{"compound": "amorphous Sb27Ge7Te66", "method": "r2SCAN+rVV10", "remark": "a learned potential made the glass", "dens. [g cm⁻³]": 5.78}
{"compound": "amorphous (Al2O3)0.527(SiO2)0.473", "method": "r2SCAN+rVV10", "remark": "a learned potential made the glass", "dens. [g cm⁻³]": 2.90}
{"compound": "amorphous (Al2O3)0.446(B2O3)0.207(SiO2)0.264(SrO)0.083", "method": "r2SCAN+rVV10", "remark": "a learned potential made the glass", "dens. [g cm⁻³]": 2.75}
{"compound": "amorphous Sb19As12Te38Se31", "method": "r2SCAN+rVV10", "remark": "a learned potential made the glass", "dens. [g cm⁻³]": 5.34}
{"compound": "amorphous Ga19Te54Se27 (at.%)", "method": "r2SCAN+rVV10", "remark": "a learned potential made the glass", "mass density ρ_m [g cm⁻³]": 5.287, "Young modulus [GPa]": 22.067, "mean number of nearest neighbours": 2.687, "mean bond length [angstrom]": 2.621, "per-atom formation energy [eV per atom]": -0.189}
{"compound": "amorphous Ge37Sb6Si6Se36.7Te14.3", "method": "a learned potential", "ρ_mass [g cm⁻³]": 4.715, "number of atoms per unit volume [atoms/nm³]": 34.181, "mean number of nearest neighbours per atom": 2.997}
{"compound": "non-crystalline Hf–Al–La–O (18.5 at.% Hf, 12.3 at.% Al, 5.4 at.% La and 63.7 at.% O)", "method": "r2SCAN+rVV10", "remark": "a learned potential made the glass", "dens. [g cm⁻³]": 7.25}
{"compound": "amorphous (GeO2)0.452(ZnO)0.418(B2O3)0.13", "method": "r2SCAN+rVV10", "remark": "a learned potential made the glass", "mass density ρ_m [g cm⁻³]": 4.269, "Young modulus [GPa]": 70.515, "average coordination number of the cations": 4.075, "mean bond length [angstrom]": 1.791, "per-atom formation energy [eV per atom]": -1.862}